an O vacancy in a stack of monoclinic HfO2(010) between TiN(001) electrodes, 2.2 Å from the electrode's outer plane at interface 2, at a site bonded to 4 Hf + 1 Ti, 9.4×10¹³ per cm² by LAK (remark: one site in one model) → electrons donated by the defect to the electrode (Bader) 0.16
O vacancy in Mo(110)/a-SiO2/Mo(110) with Δn_O = +1.8 nm⁻², interface #1, 1.7 Å from the electrode's outermost atomic layer, first shell of 2 Mo and 1 Si, 8.9×10¹³/cm² by LAK (remark: one site in one model; only metastable here) → electrons donated by the defect to the electrode (Bader) 0.33